Calculated properties

orthorhombic Bi6Ca4O13 [Amm2], p-type conduction by r2SCAN with spin–orbit coupling -> S (300 K, doping 1e+18 cm⁻³) 566 μV/K, S (300 K, doping 1e+19 cm⁻³) 370 μV/K, S (300 K, doping 1e+20 cm⁻³) 195 μV/K, S (300 K, doping 1e+21 cm⁻³) 84 μV/K
cubic rubidium hexabromostannate(IV), p-type conduction by HSE06 with spin–orbit coupling -> S (300 K, doping 1e+18 cm⁻³) 596 μV/K, S (300 K, doping 1e+19 cm⁻³) 400 μV/K, S (300 K, doping 1e+20 cm⁻³) 217 μV/K, S (300 K, doping 1e+21 cm⁻³) 96 μV/K
tetragonal indium(II) sulfide [I4/mmm], electrons as charge carriers by r2SCAN with spin–orbit coupling (remark: The undoped crystal's own electrons and holes change the coefficient by 10 μV/K or more up to 10¹⁹ per cm³ at 600 K and up to 10²⁰ at 900 K, and the second set's often at heavier doping and lower temperature too. Those values hang on the gap, and on giving electrons and holes the same relaxation time. r2SCAN usually makes a gap too narrow. HSE06 gives these bands a gap of 0.63 eV) -> S (300 K, doping 1e+18 cm⁻³) -464 μV/K, S (300 K, doping 1e+19 cm⁻³) -273 μV/K, S (300 K, doping 1e+20 cm⁻³) -104 μV/K, S (300 K, doping 1e+21 cm⁻³) -27 μV/K
monoclinic Ti3PbO7 [P2_1/m], p-type conduction by r2SCAN with spin–orbit coupling -> S (300 K, doping 1e+18 cm⁻³) 642 μV/K, S (300 K, doping 1e+19 cm⁻³) 444 μV/K, S (300 K, doping 1e+20 cm⁻³) 248 μV/K, S (300 K, doping 1e+21 cm⁻³) 69 μV/K
SrCa2(PO4)2 [R-3m], electrons by r2SCAN with spin–orbit coupling -> S (300 K, doping 1e+18 cm⁻³) -625 μV/K, S (300 K, doping 1e+19 cm⁻³) -426 μV/K, S (300 K, doping 1e+20 cm⁻³) -231 μV/K, S (300 K, doping 1e+21 cm⁻³) -70 μV/K
3R-ScAgO2, electrons as charge carriers by HSE06 with spin–orbit coupling -> S (300 K, doping 1e+18 cm⁻³) -461 μV/K, S (300 K, doping 1e+19 cm⁻³) -266 μV/K, S (300 K, doping 1e+20 cm⁻³) -102 μV/K, S (300 K, doping 1e+21 cm⁻³) -32 μV/K
AgP3O8 [C2/m], electrons by HSE06 with spin–orbit coupling -> S (300 K, doping 1e+18 cm⁻³) -418 μV/K, S (300 K, doping 1e+19 cm⁻³) -226 μV/K, S (300 K, doping 1e+20 cm⁻³) -75 μV/K
cubic InBiBa2O6 [Fm-3m], electrons as charge carriers by r2SCAN with spin–orbit coupling (remark: The undoped crystal's own electrons and holes change the coefficient by 10 μV/K or more up to 10¹⁸ per cm³ at 300 K, up to 10¹⁹ at 600 K and up to 10¹⁹ at 900 K, and the second set's often at heavier doping and lower temperature too. Those values hang on the gap, and on giving electrons and holes the same relaxation time. r2SCAN usually makes a gap too narrow. HSE06 gives these bands a gap of 0.89 eV) -> S (300 K, doping 1e+18 cm⁻³) -132 μV/K, S (300 K, doping 1e+19 cm⁻³) -75 μV/K, S (300 K, doping 1e+20 cm⁻³) -23 μV/K